DFT results

With PET-MAD-S 1.6 (machine-learned potential), we obtain for an Al dopant on a Si site in Rh4Si2Y [P42/mnm, No. 136] (substitution level 1/8) a substitution energy E_sub of 0.71 eV.

Calculations on the (010) surface plane of CuLaO3 [Pbcm, No. 57] (12.6-Å-thick slab) with WC yield an electron affinity (EA) of 4.12 eV.